Calculations on In₃Au₂Sb₃P₂ [No. 12] with MACE-MPA-0 (machine-learned potential) (remark: doubtful: the cell and its end members may not have kept one structure) yield an energy of mixing ΔE_mix (reference states: In₃Au₂Sb₅ and In₃Au₂P₅, both in space group C2/m) of -5.169 meV atom⁻¹.